Simulation summary

| Compound | Space group | Method | Remark | Net moment [μB/atom] |
|---|---|---|---|---|
| Pb3(BO3)2 | P-1 | HSE | - | 0.00 |
| BiY5Te4 | No. 71 | r2SCAN+rVV10 | - | 0.00 |
| Ti2CuGe4 | Cmcm | r²SCAN | - | 0.00 |
| FeTi2Si2 | No. 12 | optB88-vdW | - | 0.00 |
| Sr5Hg2 | C2/c | r²SCAN | - | 0.20 |
| Ni4LiO8 | No. 12 | r2SCAN+U | the magnetic order is undecided | 0.08 |
| SnZnPr | No. 194 | r²SCAN | 4f moments left out | 0.00 |
| PtCoNd2O6 | No. 14 | r2SCAN+U | 4f moments left out | 0.00 |
| FeTaAs | No. 62 | r²SCAN | - | 0.00 |
| MoSr5N5 | No. 12 | r2SCAN+rVV10 | - | 0.00 |
| FeCu3Na4O8 | No. 10 | r2SCANh | the magnetic order is undecided | 0.00 |
| HfV2O6 | C2/m | HSE | the magnetic order is undecided | 0.00 |